At the r2SCAN+rVV10 level, monoclinic plutonium hafnium bromide (PuHfBr6) [C2/m, No. 12] shows an electron mass within layers of 0.49 m_e, an electron density of states mass of 3.5 m_e, an effective density of conduction states at 300 K of 1.7e+20 per cm³, a distance to the next conduction band of its spin of 0.10 eV, a hole mass of 3.9 m_e and a hole mass within layers of 2.9 m_e.